Simulation summary

DFT (PBE) predicts that Ag6STeI2 (space group C2) ([001] axis strained uniaxially by -2.25%) has a calculated bandgap energy of 0.38 eV.
DFT-LDA gives Hg4S2SeTe (space group P3m1) a calculated bandgap energy of 0.00 eV.
DFT (PBE) predicts that Na3In (space group I4/mmm) (P = 4 GPa) has a calculated bandgap energy of 0.00 eV.
PBE0@PBE predicts that Cs2YAuCl6 (space group Fm-3m) (lattice fixed to that of Rb2YAuCl6) has a calculated bandgap energy of 4.24 eV.
HSEsol gives a 2D form of ZrPtSe2Te2 (remark: doubtful: the step to a band edge, which was taken from another method's bands, may not hold here) a calculated bandgap energy of 0.25 eV.
r2SCAN meta-GGA predicts that cubic MgPb2TeO6 has a calculated bandgap energy of 3.36 eV.
DFT (PBEsol) predicts that Ba2ZnN2 (space group I4/mmm) has a calculated bandgap energy of 0.42 eV.
DFT (PBEsol) predicts that GeSi3O8 (space group P312) has a calculated bandgap energy of 4.58 eV.
DFT (PBE) predicts that KLaInTaO6 (space group P4mm) has a calculated bandgap energy of 1.79 eV.
HSE06@PBE predicts that ZrSnSe4 (space group P-3m1) (+2.4% (0001) biaxial strain) has a calculated bandgap energy of 1.00 eV.
SCAN gives L12 TaIr3 (+2.25% (001) biaxial strain) a calculated bandgap energy of 0.00 eV.
DFT (PBEsol) predicts that Si3Ge2Sn (space group P3m1) ([0001] axis strained uniaxially by -1%) has a calculated bandgap energy of 0.00 eV.
revPBE predicts that SrBiSi2 (space group P4/mmm) (P = 0.5 GPa) has a calculated bandgap energy of 0.00 eV.
WC gives Sr3WO6 (space group R-3) a calculated bandgap energy of 3.27 eV.
HSE06@PBE predicts that 4H-SiC (space group P63mc) has a calculated bandgap energy of 3.18 eV. Measurements on it find a band gap of 3.27 eV (4H).
DFT (PBEsol) gives VWSb2 (space group P-3m1) a calculated bandgap energy of 0.00 eV.